| Crystal | Method | Remark | Result |
|---|---|---|---|
| a-Zn0.46Ge0.29Sn0.25Ox | r2SCAN+rVV10 | a learned potential made the glass | density 5.584 g/cm³; Young's modulus 101 GPa; mean coordination of the cations 4.78; mean bond length 1.960 Å; formation energy -1.69 eV/atom |
| amorphous silicon boron calcium oxynitride (Si0.78B0.13Ca0.09O0.395N0.967) | r²SCAN | a learned potential made the glass | static dielectric constant 7.77 |
| a-AlBOx (Al:B = 64:36) | r2SCAN with HSE06's shift | a learned potential made the glass | computed Tauc gap 6.31 eV; refractive index at 633 nm 1.614 |
| a-Ge–Se (21 at.% Ge and 79 at.% Se) | r2SCAN+rVV10 | a learned potential made the glass | density 4.176 g/cm³; Young's modulus 13.7 GPa; mean coordination 2.42; mean bond length 2.375 Å; formation energy -0.104 eV/atom |